Calculated properties

r2SCAN run on Re3Ba5O15Br in P63cm, no. 185 finished: 4p-projected electron count per Br site in the occupied bands = 5.8, band center ε_4p − E_VBM of occupied Br states = -0.99 eV
r2SCAN+U run on CaNiCoO9P2 in Pm, no. 6 finished: 2p-projected electron count per O site in the occupied bands = 5.1, band center ε_2p − E_VBM of occupied O states = -3.25 eV